DFT results

Compound, System, Functional, Remark, Result
(111)-oriented silicon passivated with one hydrogen atom on each topmost atom, "ordered monolayer of the alkene C20H40 (Si-H* + R-CH=CH2 → Si-CH2CH2R*, R = octadecyl), 2-molecule cell, 5.21 molecules/nm²", rev-vdW-DF2, not checked against measurements, reaction energy per molecule relative to the uncoated surface and gas-phase molecules (negative = favorable) -1.99 eV; monolayer formation energy per unit area from the uncoated surface and the gas (negative if favourable) -10.4 eV/nm²
wurtzite gallium(III) nitride, "F in an interstitial position, charge +1, C1 symmetry, local vibrational mode: the highest of 2, mainly a stretch of N-F", r²SCAN, may lie within the host's longitudinal optical band, harmonic ¹⁴N → ¹⁵N isotope shift for an N atom 1.52 Å from the defect F atom -7.9 cm⁻¹
"V:ZrO₂, monoclinic P21/c, with V on 12.5% and compensating vacancies on 3.12% of the cation sites", "zero stress, one Zr₂₇V₄O₆₄ special quasirandom structure (SQS)", r2SCAN+rVV10, -, mass density ρ 5.507 g/cm^3; effective phonon frequency of the polar modes 339 cm⁻¹
fluorine-functionalized amorphous Al₂O₃ at a coverage of 7.2 F/nm², "reaction MoO2Cl2 → MoO2Cl* + Cl* at a full inhibitor layer of aniline (bound by aniline → aniline*; 0.9 per nm²), 1.11 nm² periodic slab model", r2SCAN+rVV10, not checked against measurements; in the adsorbed product the ligand only bridges to the surface; one patch of a glass that a learned potential made; the slab has a lower form, energy change of reaction from isolated reactants to adsorbed products -0.68 eV
surface reaction CH₂CH* + O* ⟶ C₂H₂* + OH* on the Ru(101̄1) slab, -, optB88-vdW//rev-vdW-DF2, the same calculation in rev-vdW-DF2 missed its lab check, energy barrier measured from the isolated adsorbed reactants 0.97 eV
an O vacancy with added F near the interface of amorphous HfO2 on amorphous In3GaZn2O8, 0.8 Å into the amorphous HfO2 from interface 1, r²SCAN, one site in one model; shallow levels aren't counted, stable charge q between the valence and conduction band edges of a-In₃GaZn₂O₈ 1 e
dissociation of adsorbed CH₃CHO into adsorbed CH₃CO and H on the Ni/Si-terminated NiSi(111) surface, -, RPBE//rev-vdW-DF2, not checked against measurements, ΔE of reaction with adsorbates at infinite separation -0.05 eV
a-InGaZnO₄, "O atom (neighbours Ga at 1.85 Å (which has 4 O), Ga at 1.89 Å (4 O), Zn at 1.93 Å (4 O)), non-defective cell, melt-quench realization 5, spectrum broadened by 1 eV, photon energies calibrated using the experimental ZnO peak", r2SCAN with half a core hole, not checked against measurements; a learned potential made the glass, maximum cross section σ_max of the sole O K-edge absorption peak 1.38 Mb